First-principles data

rhombohedral MgTiN2 (R-3m, rhombohedral); QSGW with the vertex; quasiparticle band gap from QSGW including vertex corrections 1.49 eV; minimum direct band gap from QSGW with vertex corrections 2.58 eV
cubic dicalcium plumbide (Fm-3m, cubic); QSGW with the vertex; quasiparticle band gap from QSGW including vertex corrections 1.12 eV; minimum direct band gap from QSGW with vertex corrections 1.38 eV; vs observed: Ca2Pb (PbCl2 type, Pnma): band gap 0.46 eV